First-principles data

Sc2SnY (space group No. 63); r²SCAN; formation energy -0.55 eV/atom
PdTh (space group No. 62); r²SCAN; formation energy -0.77 eV/atom
ordered GeTe0.5Se0.5 (space group No. 160); r2SCAN+rVV10; formation energy -0.10 eV/atom
RuNb8Mo3O32 (space group P1); r²SCAN; formation energy -2.45 eV/atom
DyN2U (space group No. 166); r²SCAN; formation energy -1.76 eV/atom
TiV2B6 (space group P6/mmm); r²SCAN; formation energy -0.88 eV/atom
Cu3BeS4 (space group I-42m); r²SCAN; formation energy -0.48 eV/atom
Cs2Te2 (space group No. 55); r²SCAN; formation energy -1.08 eV/atom